Simulation summary

Tl4OBr2 (P2_1/m) by DFT-r2SCAN -> heavier-carrier mean m* 0.62 m0
Si3P2 (C2/m) by DFT-r2SCAN -> heavier-carrier mean m* 0.42 m0
BaCuInSe3 (Cmcm) by DFT-r2SCAN -> heavier-carrier mean m* 1.46 m0
Li5ReO6 (P3_112) by DFT-r2SCAN -> heavier-carrier mean m* 4.99 m0, ⟨m*⟩(heavier carrier)/⟨m*⟩(lighter carrier) 1.85
BaPb2O3 (R-3m) by DFT-r2SCAN -> heavier-carrier mean m* 0.44 m0
BaHfSe3 (Pnma) by r2SCAN+rVV10 -> heavier-carrier mean m* 0.63 m0
PbHfS3 (Pnma) by r2SCAN+rVV10 -> heavier-carrier mean m* 1.00 m0
Mg3Ga2As4 (C2) by r2SCAN+rVV10 -> heavier-carrier mean m* 0.49 m0
LuY(BO3)2 (R-3) by DFT-r2SCAN -> heavier-carrier mean m* 1.80 m0, ⟨m*⟩(heavier carrier)/⟨m*⟩(lighter carrier) 1.52
Mg2CdP2 (P-3m1) by DFT-r2SCAN -> heavier-carrier mean m* 0.58 m0
Ba2AuO3 (C2/m) by DFT-r2SCAN -> heavier-carrier mean m* 0.58 m0
AgO (P2_1/c) by DFT-r2SCAN -> heavier-carrier mean m* 1.36 m0
As2Te3 (P2_1/c) by DFT-r2SCAN -> heavier-carrier mean m* 0.71 m0
chalcopyrite ZnGeP2 by DFT-r2SCAN -> heavier-carrier mean m* 0.41 m0
schafarzikite-type MgSb2O4 by DFT-r2SCAN -> heavier-carrier mean m* 2.21 m0, ⟨m*⟩(heavier carrier)/⟨m*⟩(lighter carrier) 2.17
BaGaSbO (P63mc) by DFT-r2SCAN -> heavier-carrier mean m* 0.49 m0
NaZnP (P6_3/mmc) by DFT-r2SCAN -> heavier-carrier mean m* 0.44 m0
Sr5Mg6Hg4P10 (C2/m) by DFT-r2SCAN -> heavier-carrier mean m* 0.50 m0
Sr2GaNbO6 (C2/m) by r2SCAN+rVV10 -> heavier-carrier mean m* 1.92 m0, ⟨m*⟩(heavier carrier)/⟨m*⟩(lighter carrier) 1.03
Na2SrSbH (P42/mmc) by r2SCAN+rVV10 -> heavier-carrier mean m* 0.41 m0, e–h directional contrast 2.4
Na2TeO3 (P2_1/c) by r2SCAN+rVV10 -> heavier-carrier mean m* 1.59 m0, ⟨m*⟩(heavier carrier)/⟨m*⟩(lighter carrier) 2.08
GaPSeS3 (P1) by r2SCAN+rVV10 -> heavier-carrier mean m* 0.86 m0, ⟨m*⟩(heavier carrier)/⟨m*⟩(lighter carrier) 1.01
SrCa(TeO3)2 (P2_1/c) by DFT-r2SCAN -> heavier-carrier mean m* 1.78 m0, ⟨m*⟩(heavier carrier)/⟨m*⟩(lighter carrier) 1.18
Sr3(BO3)2 (R-3c) by r2SCAN+rVV10 -> heavier-carrier mean m* 2.82 m0, ⟨m*⟩(heavier carrier)/⟨m*⟩(lighter carrier) 5.85